Calculations on a Cl atom (in Cl2Si; bonded to Si; one of 2 alike) of the adsorbed product of the step SiCl3* → SiCl2* + Cl* (earlier: Si2Cl6 dissociates at its bond to SiCl3; SiCl3 = trichlorosilyl) on clean (10-10) surface of wurtzite ZnO (adsorbate coverage of 0.75 per nm²) with PBEsol ΔSCF on r²SCAN+rVV10 geometries (remark: its lab check passed, but had no case like this; the product may have lower forms) yield a core-level Cl 2p3/2 binding energy (from the vacuum level of the adsorbate-free surface, calibrated to one measured line) of 205.45 eV.
Calculations on Os on the Ti site (Os_{Ti}) in tetragonal SrTiO3 (charge -1, spin 1/2, about C4h symmetry, nucleus: Ti with 6 O at 1.85 to 2.02 Å, 3.87 Å from the atom with the most spin, mean of 2 alike) with HSE06 (remark: hardly checked against measurements for such a metal; some of the distortion may be the host's own) yield an isotropic ⁴⁷Ti hyperfine coupling a of -0.59 MHz and an axial ⁴⁷Ti hyperfine coupling b (A∥ = a + 2b) of 0.16 MHz.
With r²SCAN ΔSCF on HSE06 geometries, we obtain for an O atom (bonded to 3 Hf at 2.05 to 2.37 Å; 5.3 Å from the defect's centre; 2.5 Å into the amorphous HfO2 from the interface) at interstitial H (charge -1; 1.8 Å into the amorphous SiO2 from the interface) in a stack of amorphous HfO2 film on amorphous SiO2 (remark: atoms' shifts narrowly missed their lab check; one small model of the interface) a core-level O 1s binding-energy shift (relative to the mean line inside the amorphous HfO2 without the defect) of 0.00 eV.
With RPBE on r²SCAN geometries, we obtain for vacancy-mediated Rh diffusion in NiSi2 (space group Fm-3m) (replacing nickel, with a nickel-site vacancy as its partner) (remark: not checked against measurements; an upper bound; activation energies built on it missed their lab check) a migration barrier (in all three dimensions) of 3.59 eV and a top of the highest hop in which the guest moves (above the lowest guest-vacancy pair) of 3.14 eV.
Calculations on a Zn atom (bonded to 5 O; 2.42 Å from the defect) at interstitial H (charge -1; as a hydroxyl; nearest metals Zn at 2.4 Å, Zn at 2.4 Å, Zn at 2.4 Å, Zn at 2.4 Å and In at 2.5 Å) in amorphous In-Zn oxide (In:Zn = 1:2) with HSE06 on r²SCAN geometries (remark: such values missed their lab check; a learned potential made the glass; it may ionize in a larger cell; metals trap two of the electrons, and in HSE06 such forms are almost never as stable as charge +1) yield a quadrupole coupling C_Q of ⁶⁷Zn of -11.3 MHz.
With PBEsol ΔSCF on r²SCAN+rVV10 geometries, we obtain for a surface Hf atom (bonded to 5 O, and to F of the adsorbate; 0.9 Å below the adsorbate-free surface's top heavy atom; one of 2 alike) beside reacted F2 (split into 2 × F (on Hf)) on clean (001)-oriented monoclinic HfO2 surface (adsorbate coverage of 0.95 per nm²) (remark: its lab check passed, but had no case like this; the surface is metastable, as it has a lower form; other products may be lower; less sure for a transition metal in a compound) a core-level Hf 4f7/2 binding-energy shift (relative to the substrate's own line) of 0.36 eV.
Calculations on a surface In atom (bonded to 3 As, and to C of the adsorbate; 0.1 Å below the adsorbate-free surface's top heavy atom) beside the adsorbed product of the step InMe3 → InMe2* + Me* on clean InAs(110) (adsorbate coverage of 0.64 per nm²) with PBEsol ΔSCF on r²SCAN+rVV10 geometries (remark: its lab check passed, but had no case like this; the product may have lower forms) yield a core-level In 3d5/2 binding-energy shift (relative to the substrate's own line) of -0.29 eV.
Calculations on an ordered monolayer of the phosphonic acid C18H39O3P (R-PO(OH)2 → RPO3* + H2, R = octadecyl) on bare Au(111) (3.92 molecules per nm², 2 per cell) with rev-vdW-DF2 (remark: this kind of calculation missed its lab check; such tilts were far too large; without the herringbone reconstruction) yield a mean tilt of the tails from the surface normal of 44.5 degrees.
Calculations on an m-Hf0.5Zr0.5O2 (001) slab in vacuum (P21/c, 6 cation layers) (Hf and Zr in alternate planes, 2×1 cell, bare, doped with 1 Ce for Hf per 53 Å² cell, dopants in the middle layers) with r²SCAN+rVV10 (remark: not checked against measurements; the k-mesh can miss a band edge) yield an ionisation energy (face with the higher vacuum level before doping) of 7.85 eV, an ionisation energy (face with the lower vacuum level before doping) of 7.35 eV, an electron affinity (face with the higher vacuum level before doping) of 6.01 eV, an electron affinity (face with the lower vacuum level before doping) of 5.51 eV and a theoretical band gap (counting any surface states) of 1.8 eV.
Calculations on the etch step (*Si)2SiBr2 + H2O(g) → (*Si)SiBr2(OH) + *SiH (H2O breaking the Si-Si back bond; once the site has reacted with 1 Br2) on Br-terminated Si(100)-(2×1) (one Br per dimer atom) (1.18 nm² supercell) with transition-state theory on RPBE//r²SCAN+rVV10 (remark: r2SCAN+rVV10 missed its lab check on barriers; includes the strain of a crowded layer; one ligand starts as a bridge to another atom; other bonds change too) yield a log10 of the rate of crossing the barrier in s⁻¹ (from the gas at 1 Torr, per free site, 25 °C) of -15.4, a log10 of the rate of crossing the barrier in s⁻¹ (from the gas at 1 Torr, per free site, 250 °C) of -8.4 and a log10 of the rate of crossing the barrier in s⁻¹ (from the gas at 1 Torr, per free site, 600 °C) of -4.5.
Calculations on rutile-type TiO2 with 1 Y and 1 P substituted on the Ti sublattice per 16-formula-unit cell (lowest in energy of the arrangements tried, cell shape and volume relaxed, space group P1) with PBEsol (remark: not checked against measurements; the rutile cell can't hold a distortion that may lower it) yield a lowest zone-center optical phonon (48-atom cell, no LO-TO splitting) of 50 cm-1 and a highest zone-center optical phonon (48-atom cell, no LO-TO splitting) of 1045 cm-1.
With RPBE//rev-vdW-DF2, we obtain for the reaction Al(Me-amd)(C2H5)* → Al(C2H5)* + Me-amd* on Al/Cu-terminated θ-CuAl2(101) (Me-amd: N,N'-dimethylacetamidinate) (remark: DFT didn't follow the whole path) an activation barrier from the adsorbed reactant of 0.71 eV.
Calculations on the gas-phase conversion of WH(O)F3 to WH2(O)F2 via protonolysis by H2 with release of HF with r²SCAN-D4//ωB97X-D3(BJ) (remark: the same calculation in ωB97M-V missed its lab check on transition metals' reaction enthalpies) yield a reaction enthalpy at 298 K of 126.2 kJ/mol.
Calculations on CH2C(CH)N* → CHC(CH)N* + H* on Co/Si-terminated CoSi2(110) with r²SCAN+rVV10//rev-vdW-DF2 (remark: not checked against measurements) yield a reaction energy (each species adsorbed separately) of 0.28 eV.
Calculations on the band of the Si-O stretch of OH bonded to Si (mixed with the motion of the slab's own bonds; bend of OH bonded to Si; 5 modes per cell) at the reacting site before the step O-Hf(C5H5)(OH)2* + H2O → O-Hf(OH)3* + CpH (earlier: HfCp(NMe2)3 binds at O-H and loses NMe2 as HNMe2, then H2O replaces the grafted group's NMe2 with OH, releasing HNMe2 (twice)) on α-cristobalite SiO2(101) with 4.9 single silanols per nm² (1.6 nm² cell) with PBEsol (remark: not checked against measurements; rough, from few k-points) yield an infrared intensity (per cell, summed over both in-plane directions) of 590 km/mol.
With PBE0-D3(BJ)//ωB97X-D3(BJ), we obtain for the gas-phase ligand exchange ScCp2Cl + Zn(C2H5)2 → Sc(C2H5)Cp2 + Zn(C2H5)Cl (remark: not checked against measurements) a reaction enthalpy at 298 K of 59.1 kJ/mol.